Computed values

- AlBaBiS₄ [#14]: r²SCAN+rVV10 magnetic moment per atom 0.00 μB/atom
- F₄FeNa₄O [#139]: DFT (r2SCAN) magnetic moment per atom 0.00 μB/atom
- AgF₅Ni [#15]: r²SCAN+U magnetic moment per atom 0.00 μB/atom
- AlBa₅PbPd [#69]: DFT (r2SCAN) magnetic moment per atom 0.00 μB/atom
- Cl₃CrTl [#87]: DFT-PBE magnetic moment per atom 0.00 μB/atom
- CsBe3SeI5 [C2221]: r²SCAN+rVV10 magnetic moment per atom 0.00 μB/atom
- HgLi₂S₂ [#115]: DFT (r2SCAN) magnetic moment per atom 0.00 μB/atom
- CrF₆Fe [#148]: DFT (r2SCAN) magnetic moment per atom 0.25 μB/atom
- BaCoMnOS2 [P21/m]: DFT (r2SCAN) magnetic moment per atom 0.00 μB/atom
- AuPdRbS₂ [#12]: r²SCAN+rVV10 magnetic moment per atom 0.00 μB/atom
- EuSe₂Sr [#186]: DFT (r2SCAN) magnetic moment per atom 1.75 μB/atom
- Be₂F₆LiNa [#15]: r²SCAN+rVV10 magnetic moment per atom 0.00 μB/atom